Simulation summary

crystal  symmetry  functional  remark  ΔE_mix vs. Fm3̄m PbS and Fm3̄m MgS [meV atom⁻¹]
magnesium lead sulfide (MgPb₃S₄)  Pm3̄m  DFT (r2SCAN)  doubtful: the cell and its end members may not have kept one structure  126.6
magnesium lead sulfide (Mg₃PbS₄)  Pm3̄m  PW91  doubtful: it includes the strain energy of another functional's geometry  160.0